## W on Hf's site near the interface of monoclinic HfO2(001) on amorphous SiO2, site 1.1 Å inside monoclinic HfO<sub>2</sub>, counted from interface 2, coordinated to 7 O
hybrid DFT (HSE06) results
remark: one site in one model; includes a wider rearrangement of the stack; this method missed its lab check
trap level E<sub>t</sub>(-1/-2) above E<sub>V</sub> of monoclinic HfO<sub>2</sub>: 5.40 eV
E<sub>C</sub>(m-HfO<sub>2</sub>) − E(-1/-2): 0.28 eV
(-1/-2) charge transition level above the VBM of amorphous SiO<sub>2</sub>: 6.01 eV
separation between the amorphous SiO<sub>2</sub> conduction-band edge and the -1/-2 trap level, E<sub>C</sub> − E<sub>t</sub>: 1.46 eV